DFT results

optB88-vdW//r2SCAN+rVV10 predicts that the reaction O-H* + Hf(OtBu)4 → O-Hf(OtBu)3* + tBuOH (Hf(OtBu)4 = tetrakis(tert-butoxo)hafnium) at a full inhibitor layer of bis(dimethylamino)dimethylsilane (bound by SiMe2(NMe2)2 + H* → SiC4H12N* + C2H7N; 2.1 per nm²) on amorphous SiO₂ surface bearing 4.1 OH groups per nm² (1.45 nm² supercell) (remark: not checked against measurements; crowded by its periodic images; one patch of a glass that a learned potential made; the slab has a lower form) has a barrier height measured from the adsorbed state of 1.60 eV. PBEsol + defect scattering theory predicts that a platinum substitutional on tantalum (Pt_{Ta}) in TaSi₂ [#180] (remark: not checked against measurements) has an isotropic average of the dilute-limit defect resistivity per at.% of 82.7 μΩ cm per at.%. transition-state theory on r2SCAN+rVV10 gives RuO4 adsorbed on a full inhibitor layer of benzotriazole (bound by benzotriazole → C6H4N3* + ½ H2; 5.0 per nm²) on TiN(100) (clean surface) (A = 1.78 nm², P = 10 Pa) (remark: not checked against measurements; it binds more strongly between the inhibitors; the adsorbed precursor is ionized, so this holds only at about one per cell; with estimated vibrations) a common logarithm of the fraction of sites occupied by the intact molecule at equilibrium at 250 °C, disregarding reactions of -4.6. RPBE//r2SCAN+rVV10 predicts that a neutral Al atom on Si's site in 4H-SiC(0001̄) covered with H (0.98 nm² surface cell) (remark: r2SCAN+rVV10 missed its lab check) has an E_seg (layer 6 → layer 2), negative if favorable of 0.19 eV and a segregation energy to the 4th atomic layer from the 6th (negative = energetically favored) of -0.02 eV. optB88-vdW//rev-vdW-DF2 predicts that the HCl adsorbate on the Co/Si-terminated CoSi₂(110) facet (remark: the same calculation in rev-vdW-DF2 missed its lab check) has an adsorption energy E_ads (negative = bound) of -0.31 eV. LAK on r2SCAN geometries predicts that an O atom (bonded to 3 In and 1 Ga; 3.71 Å from the defect) at interstitial H (charge +1; as a hydroxyl; nearest metals In at 2.5 Å, Ga at 2.5 Å, In at 2.6 Å, Ga at 3.0 Å and Ga at 3.0 Å) in amorphous In-Ga-Zn oxide (In:Ga:Zn = 1:2:1) (remark: such values missed their lab check; a learned potential made the glass; includes a lasting rearrangement of the glass) has a nuclear quadrupole coupling constant C_Q of ¹⁷O of -1.99 MHz. optB88-vdW//rev-vdW-DF2 predicts that RhCl(CO)* → RhCl* + CO* on Rh(111) precovered with 4.0 I atoms/nm² (surface cell area 1.01 nm²) (remark: this method puts whole depositions too far uphill) has a ΔE_r (each adsorbed species calculated separately) of 0.22 eV. r2SCAN gives an O atom (neighbours Ga at 1.86 Å (which has 4 O), Ga at 1.99 Å (5 O), In at 2.23 Å (5 O), In at 2.28 Å (5 O); 2.23 Å from the defect) at an O vacancy holding one H (charge -1; as H on metal; the missing O was bonded to 3 In; nearest metals In at 1.6 Å, In at 2.1 Å, In at 2.2 Å, Ga at 2.9 Å and Ga at 3.5 Å) in a-InGaZnO₄ (cooling rate 3 K/ps) (remark: not checked against measurements; a learned potential made the glass; metals trap two of the electrons, and in HSE06 such forms are almost never as stable as charge +1; without the cell's charged background, about 0.2 eV higher per unit of positive charge; with the core hole its sign may differ) an initial-state O 1s core-level shift (CLS) from the mean O binding energy in the defect-free film of 0.32 eV and a change in the atom's initial-state O 1s binding energy on introducing the defect of 0.55 eV. B2GP-PLYP-D3(BJ)//ωB97X-D3(BJ) gives the gas-phase electron-impact dissociative ionization e + SnH(NH₂) → Sn(NH₂)⁺ + H + 2e (remark: not checked against measurements) a thermochemical threshold at 0 K of 9.17 eV. LAK + Boltzmann transport gives hcp Ru(101̄1) surface with a single F adatom per surface supercell (as-cut d_12 = 0.34 Å, 105 Å² surface cell) (remark: the same calculation in r2SCAN missed its lab check) a diffusivity of surface scattering, 1 - p (0 if perfectly specular) of 0.620, a thickness-normalized surface resistivity contribution, Δρ·t per surface, thick film, current-direction average of 5.58 μΩ cm nm, a thickness-normalized surface resistivity contribution, Δρ·t per surface, thick film, [12̄10] current direction of 5.11 μΩ cm nm, a thickness-normalized surface resistivity contribution, Δρ·t per surface, thick film, [101̄2̄] current direction of 6.04 μΩ cm nm, a diffuse scattering cross-section per defect, σ_diff of 10.0 Å² and a Δ(ρd) at 1 defect/nm², relative to the clean surface of 0.90 μΩ cm nm. a collision-limit estimate on ωB97M(2)//PBE0-D3(BJ) gives the gas-phase reaction TiCl3(OH) → TiCl2(OH) + Cl (remark: not checked against measurements) a log10 of an upper bound on the high-pressure rate constant in s⁻¹ at 200 °C of -25.1, a log10 of an upper bound on the high-pressure rate constant in s⁻¹ at 300 °C of -17.8 and a log10 of an upper bound on the high-pressure rate constant in s⁻¹ at 400 °C of -12.7. ωB97X-D3(BJ) predicts that the gas-phase protolysis TaCl5 + HCOOH → Ta(HCOO)Cl4 + HCl has a length of the new tantalum–oxygen bond in the first reaction product of 2.17 Å, a Ta–O Mayer bond order in the first product (new bond) of 1.14, a first product's Hirshfeld charge on tantalum of 0.64 e, a new H–Cl bond length in the second product of 1.28 Å and a Mayer bond order of the second product's new hydrogen–chlorine bond of 0.99.